DFT results

CdNi₆O₁₄Zn [R3] / PET-OMAD-S (machine-learned potential) / bulk modulus 101 GPa
CrKO₆Os [P312] / MACE-MPA-0 (machine-learned potential) (remark: not the ground state) / bulk modulus 46 GPa
AsCuSSi [R3m] / PBEsol / bulk modulus 87 GPa
Ba₃Pt₄SrTe₄ [C2/m] / r2SCAN / bulk modulus 63 GPa
HfPdZn4 [P4/mmm] / PBEsol / bulk modulus 123 GPa
CoNiPd₂ [R3m] / PET-OMat-S (machine-learned potential) / bulk modulus 171 GPa
Ti3GaO [Cmcm] / PBEsol / bulk modulus 165 GPa
kesterite AgCuS₄SnZn / vdW-DF-cx / bulk modulus 67 GPa
La4Bi2AsN2 [C2/m] / PET-OMat-S (machine-learned potential) / bulk modulus 34 GPa
C₄MoSi₃ [Cm] / PET-OMat-S (machine-learned potential) / bulk modulus 198 GPa
La2Ru3Ni [R-3m] / SevenNet-l3i5 (machine-learned potential) / bulk modulus 126 GPa
Al₄CaO₁₀Sr₃ [P1] / rigid-ion Morse (force field) / bulk modulus 113 GPa
Ni3Ag5 [Cmmm] / r2SCAN / bulk modulus 128 GPa
Ba₂LuO₆W [Fm3̄m] / PBEsol / bulk modulus 160 GPa
Pd₆Sb₂Si [P6̄2m] / PBEsol / bulk modulus 157 GPa
IrRh₂Ta₃ [P4/mmm] / PET-MAD-S 1.6 (machine-learned potential) / bulk modulus 220 GPa
FeMnNi₂ [R3m] / PBEsol (remark: doubtful) / bulk modulus 210 GPa
Ba₃Fe₂O₉Sn [P3̄m1] / r2SCAN / bulk modulus 156 GPa
C₄CrMo₄Ta [P2/m] / r2SCAN / bulk modulus 278 GPa
AuCuIr₄Zn₆ [C2/m] / PBEsol (remark: doubtful: it relaxed to a cell whose proportions differ from the given one's by over 8%) / bulk modulus 201 GPa
ordered Hf₀.₅Zr₀.₅W₂ [F4̄3m] / MACE-MPA-0 (machine-learned potential) / bulk modulus 242 GPa
AsLi₉Sb₂ [Immm] / MACE-MPA-0 (machine-learned potential) / bulk modulus 35 GPa
AsGa₂InP₂ [Imm2] / GFN1-xTB (tight binding) / bulk modulus 68 GPa
ordered Sr₀.₈Ca₀.₂Te [I4/mmm] / MACE-MPA-0 (machine-learned potential) / bulk modulus 35 GPa